First-principles data

## slab model of the orthorhombic Pca21 ZrO$_2$ (111) surface (free-standing, 5 cation layers), polar axis c, at -3% biaxial strain, bare, faces named by its polarization as cut
r²SCAN+rVV10 results
remark: not checked against measurements; the film left that phase as it relaxed, and what it became depends on the search; the k-mesh can miss a band edge
ionization potential E$_{vac}$ − E$_{VBM}$ at the positively polarized surface: 7.44 eV
ionization energy of the negative polar surface: 7.44 eV
E$_{vac}$ − E$_{CBM}$ at the positive polar face: 3.09 eV
electron affinity of the negative polar surface: 3.09 eV
computed energy gap (counting any surface states): 4.35 eV